Hg4Se2SnTe3 (space group R-3m) was studied in optPBE-vdW, where its formation energy equals -0.1 eV per atom.
AgBaHfKS4 (space group P-42c) was studied in DFT-r2SCAN, where its formation energy equals -1.5 eV per atom.
Bi3InS6 (space group R-3m) (R-3m order with 0% unlike pairs) was studied in PBEsol+D3(BJ) (remark: doubtful: it includes the strain energy of another functional's geometry), where its formation energy equals -0.6 eV per atom.
Within DFT-r2SCAN, O6Sn2W (space group P4_2/mnm) is found to have a formation energy of -1.9 eV per atom.
Within MACE-MPA-0 (machine-learned potential), GeTe3 (space group P4/mmm) is found to have a formation energy of 0.0 eV per atom.
HfMoS2Te2 (space group P3m1) was studied in DFT-HSE06 (remark: doubtful: it includes the strain energy of another functional's geometry), where its formation energy equals -0.8 eV per atom.
Within AM05, CGaOY (space group P6_3mc) is found to have a formation energy of -1.3 eV per atom.
CdMgTe6Zn4 (space group P3m1) was studied in DFT-r2SCAN, where its formation energy equals -0.6 eV per atom.
Within SevenNet-0 (machine-learned potential), Nb6C5As (space group P-31m) is found to have a formation energy of -0.3 eV per atom.
Within vdW-DF, Hf2Rh3 (space group I4/mmm) (remark: doubtful: it includes the strain energy of another functional's geometry) is found to have a formation energy of -0.8 eV per atom.
CrMoIr2 (space group P2/m) was studied in PET-OMat-S (machine-learned potential), where its formation energy equals -0.3 eV per atom.
Sc2PdGa2 (space group Amm2) was studied in DFT-r2SCAN, where its formation energy equals -0.8 eV per atom.
Within revTPSS, Mo2O8PbTl2 (space group R-3m) (remark: doubtful: it includes the strain energy of another functional's geometry) is found to have a formation energy of -1.6 eV per atom.
Ge2Ru5Si3 (space group P2/m) was studied in DFT-PBEsol, where its formation energy equals -0.5 eV per atom.
Within DFT-r2SCAN, Al3Cu10Ni (space group P3m1) is found to have a formation energy of 0.0 eV per atom.
C3Nb2Ti2 (space group C2/m) was studied in GAM (remark: doubtful: it includes the strain energy of another functional's geometry), where its formation energy equals -0.2 eV per atom.